First-principles data

DD-PBE0 gives O interstitial defect in a low-density amorphous InGaZnO₄ network (5.24 g cm⁻³) (at a site where it rests at charge 0 as a peroxide ion, with O bonded to Ga at 1.93 Å, Zn at 2.25 Å, In at 2.48 Å, and O bonded to Zn at 2.11 Å, In at 2.15 Å, Zn at 2.38 Å) (remark: a learned potential made the glass; not checked against measurements, and a related check on crystals missed; a single hole may be bound too weakly; one site in one model; a lower form of another sort isn't counted) an effective correlation energy U of -0.75 eV. HSE06 gives a C vacancy near the interface of SiO2 on 4H-SiC(11-20) (3.8 Å into the 4H-SiC from interface 2, at a site bonded to 4 Si) (remark: one site in one model; includes a wider rearrangement of the stack; the carrier is trapped on other atoms nearby; this method missed its lab check) an effective correlation energy U (charge -1) of -0.43 eV.